We ran hybrid DFT (HSE06) on the lithium magnesium bromide Li2MgBr4 (space group Cmmm) (sheared by +1.5% between the [100] and [001] axes) and found that its lowest optical phonon at the zone centre (negative if imaginary) is 60.34 cm⁻¹. When the cobalt silicide CoSi (space group Immm) (sheared by +3.38% between the [010] and [001] axes) is calculated with MACE-MPA-0 (machine-learned potential), the lowest optical phonon at the zone centre (negative if imaginary) is 111.6 cm⁻¹. When MgB2C2 (space group Pnnm) (at p = 5 GPa) is calculated with DFT (PBEsol), the lowest optical phonon at the zone centre (negative if imaginary) is 154.1 cm⁻¹, the mean lattice thermal conductivity at 300 K is 52.88 W/(m K) and the mean lattice thermal conductivity at 300 K with a single isotope of each element is 59.63 W/(m K). When CuAu-ordered InAgS2 is calculated with vdW-DF, the lowest optical phonon at the zone centre (negative if imaginary) is 36.07 cm⁻¹. We ran DFT-LDA on the rubidium strontium cadmium oxide Rb2SrCd2O4 (space group C2/m) and found that its lowest optical phonon at the zone centre (negative if imaginary) is 74.86 cm⁻¹. When the thallium scandium fluoride TlScF6 (space group R-3) (at p = 10 GPa) is calculated with MACE-MPA-0 (machine-learned potential), the lowest optical phonon at the zone centre (negative if imaginary) is 44.59 cm⁻¹. We ran DFT (r2SCAN) on intermetallic TiRhAg (space group C2/c) and found that its lowest optical phonon at the zone centre (negative if imaginary) is 70.68 cm⁻¹. When GeSiCSn (space group Cc) is calculated with DFT (r2SCAN), the lowest optical phonon at the zone centre (negative if imaginary) is 102.4 cm⁻¹. We ran rev-vdW-DF2 on 3R-TaS2 (-2% equibiaxial strain in (0001)) and found that its lowest optical phonon at the zone centre (negative if imaginary) is 235.2 cm⁻¹. We ran SevenNet-0 (machine-learned potential) on CaB2Se4 (space group Cccm) and found that its lowest optical phonon at the zone centre (negative if imaginary) is 40.11 cm⁻¹. When the magnesium actinium oxide MgAc2O4 (space group I4/mmm) is calculated with MACE-MPA-0 (machine-learned potential), the lowest optical phonon at the zone centre (negative if imaginary) is 55.97 cm⁻¹. We ran DFT (PBEsol) on Na2SnGeCl6 (space group R3) and found that its lowest optical phonon at the zone centre (negative if imaginary) is 46.86 cm⁻¹, its mean electronic relative permittivity is 3.603 and its long-wavelength refractive index (mean over directions) is 1.898. When intermetallic Mo2Co3Pt (space group P-6m2) is calculated with DFT (r2SCAN), the lowest optical phonon at the zone centre (negative if imaginary) is 58.71 cm⁻¹. When SnGeSeTe (space group P21/m) (+2% axial strain in the [010] direction) is calculated with r2SCAN+rVV10, the lowest optical phonon at the zone centre (negative if imaginary) is 27.17 cm⁻¹. When intermetallic MgTiAuZn (space group F-43m) (at the lattice parameters of MgZrAuZn) is calculated with DFT (PBEsol), the lowest optical phonon at the zone centre (negative if imaginary) is 80.01 cm⁻¹. We ran DFT-LDA on intermetallic MgZrIrCo (space group F-43m) and found that its lowest optical phonon at the zone centre (negative if imaginary) is 172.9 cm⁻¹. We ran DFT (PBEsol) on Ta2CSi (space group Pmc21) and found that its lowest optical phonon at the zone centre (negative if imaginary) is 49.76 cm⁻¹, its electron-phonon coupling constant λ is 0.646 and its electrons' mean free path at 300 K is 3.542 nm. When CH3Cl (space group Cmc21) (at p = 3 GPa) is calculated with r2SCAN+D3(BJ), the lowest optical phonon at the zone centre (negative if imaginary) is 110.5 cm⁻¹. When K2H2S (space group I4/mmm) is calculated with PET-OMAD-S (machine-learned potential), the lowest optical phonon at the zone centre (negative if imaginary) is -151.9 cm⁻¹. We ran MACE-MPA-0 (machine-learned potential) on the sodium cadmium iodide Na2CdI4 (space group Cmmm) and found that its lowest optical phonon at the zone centre (negative if imaginary) is 31.17 cm⁻¹. We ran DFT (PBEsol) on Ga5PAs3Sb (space group Imm2) and found that its lowest optical phonon at the zone centre (negative if imaginary) is 48.94 cm⁻¹. We ran DFT (PBEsol) on the scandium hafnium nitride ScHfN2 (space group R-3m) and found that its lowest optical phonon at the zone centre (negative if imaginary) is 186.6 cm⁻¹, its resistivity from phonons at 300 K (in the basal plane) is 9.790 μΩ cm, its resistivity from phonons at 300 K (along c) is 9.852 μΩ cm, its electron-phonon coupling constant λ is 0.405 and its electrons' mean free path at 300 K is 10.73 nm. When In4PAs2Sb (space group Pmm2) is calculated with DFT (PBEsol), the lowest optical phonon at the zone centre (negative if imaginary) is 39.43 cm⁻¹ and the mean lattice thermal conductivity at 300 K with a single isotope of each element is 11.27 W/(m K). We ran DFT (r2SCAN) on NaCsGe2H6 (space group Pm) (remark: doubtful: two programs disagree under PBEsol) and found that its lowest optical phonon at the zone centre (negative if imaginary) is -72.95 cm⁻¹.